Computed values

Within an optimally tuned hybrid, scandium sulfate [R-3c, rhombohedral] is found to have a calculated band gap of 9.03 eV.
cristobalite-type aluminum phosphate [I-4, tetragonal] was studied in GGA-PBE, where its calculated band gap equals 5.66 eV. Measurements on AlPO4 (phase not stated) find an optical gap of 8.1 eV.
lithium gold arsenide (Li$_2$AuAs) [Cmcm, orthorhombic] was studied in HSE, where its calculated band gap equals 0.00 eV.
lithium bismuth fluoride (Li$_3$BiF$_6$) [Cc, monoclinic] was studied in HSE, where its calculated band gap equals 7.05 eV.